{"compound": "W₃Ti", "space_group": "#25", "system": "cell parameters taken from W₃Mo", "method": "GAM", "remark": "doubtful", "density of states N(E) averaged over approximately E_F ± 0.2 eV [states/eV per atom]": 0.911}
{"compound": "MnWV₄", "space_group": "#216", "method": "HSE06", "density of states N(E) averaged over approximately E_F ± 0.2 eV [states/eV per atom]": 0.488, "spin polarization near E_F [%]": 74.80, "largest local spin magnetic moment μ_spin [μB]": 4.081}
{"compound": "MoAu2", "space_group": "Fd-3m", "method": "LDA", "density of states N(E) averaged over approximately E_F ± 0.2 eV [states/eV per atom]": 1.042}
{"compound": "monoclinic BaBiO3", "space_group": "C2/m", "system": "+2% biaxial strain in the (001) plane", "method": "PBEsol", "density of states N(E) averaged over approximately E_F ± 0.2 eV [states/eV per atom]": 0.060, "strain energy E_s [meV atom⁻¹]": 6.789, "average in-plane stress (tensile positive) [GPa]": 3.284}
{"compound": "Pt₄SiGe₃", "space_group": "#25", "method": "PBEsol", "density of states N(E) averaged over approximately E_F ± 0.2 eV [states/eV per atom]": 0.828}
{"compound": "MgZrPdCu", "space_group": "F-43m", "method": "r²SCAN", "density of states N(E) averaged over approximately E_F ± 0.2 eV [states/eV per atom]": 0.728, "mean Fermi velocity ⟨v_F⟩ [10⁵ m/s]": 4.310, "direction-averaged Drude plasma frequency [eV]": 4.973, "⟨ρλ⟩ (orientational average) [10⁻¹⁶ Ω m²]": 9.771}
{"compound": "Y₂LaCu", "space_group": "#99", "method": "r²SCAN", "density of states N(E) averaged over approximately E_F ± 0.2 eV [states/eV per atom]": 1.452, "mean Fermi velocity ⟨v_F⟩ [10⁵ m/s]": 2.530, "direction-averaged Drude plasma frequency [eV]": 3.496, "unscreened plasma energy in the basal plane [eV]": 3.945, "intraband plasma energy for polarisation parallel to the c axis [eV]": 2.355, "⟨ρλ⟩ (orientational average) [10⁻¹⁶ Ω m²]": 12.87}
{"compound": "BaAgZn2", "space_group": "R3m", "method": "r2SCAN+SOC", "density of states N(E) averaged over approximately E_F ± 0.2 eV [states/eV per atom]": 0.547, "mean Fermi velocity ⟨v_F⟩ [10⁵ m/s]": 5.729}
{"compound": "NbCrN", "space_group": "P4/nmm", "system": "+2% uniaxial strain along [001]", "method": "WC", "density of states N(E) averaged over approximately E_F ± 0.2 eV [states/eV per atom]": 0.370}
{"compound": "Sc₃S", "space_group": "#63", "method": "PBEsol", "density of states N(E) averaged over approximately E_F ± 0.2 eV [states/eV per atom]": 0.937, "polycrystalline shear modulus in the Voigt-Reuss-Hill approximation [GPa]": 47.61, "aggregate Young's modulus Y (VRH) [GPa]": 118.6, "Poisson's ratio (Hill)": 0.246, "isotropic aggregate V_P [km s⁻¹]": 6.266, "polycrystalline shear wave velocity [km s⁻¹]": 3.638}
{"compound": "Pd₂Ga₃", "space_group": "#164", "method": "PBEsol", "density of states N(E) averaged over approximately E_F ± 0.2 eV [states/eV per atom]": 0.283}
{"compound": "YScCTe", "space_group": "#187", "method": "HISS", "density of states N(E) averaged over approximately E_F ± 0.2 eV [states/eV per atom]": 0.072, "polycrystalline shear modulus in the Voigt-Reuss-Hill approximation [GPa]": 66.04, "aggregate Young's modulus Y (VRH) [GPa]": 163.4, "elastic stiffness coefficient c11 [GPa]": 179.4, "elastic stiffness coefficient c12 [GPa]": 67.00, "elastic stiffness coefficient c13 [GPa]": 57.31}
{"compound": "TaNbSiC₃", "space_group": "#156", "method": "SCAN+rVV10", "density of states N(E) averaged over approximately E_F ± 0.2 eV [states/eV per atom]": 0.441}
{"compound": "LaScSe2", "space_group": "R3m", "system": "on the lattice of YScSe2", "method": "WC", "density of states N(E) averaged over approximately E_F ± 0.2 eV [states/eV per atom]": 0.390, "mean Fermi velocity ⟨v_F⟩ [10⁵ m/s]": 3.429}
{"compound": "Si2C", "space_group": "I-4m2", "method": "SG4", "density of states N(E) averaged over approximately E_F ± 0.2 eV [states/eV per atom]": 0.233}
{"compound": "Cu₃AuZn₄", "space_group": "#123", "method": "r²SCAN", "density of states N(E) averaged over approximately E_F ± 0.2 eV [states/eV per atom]": 0.241}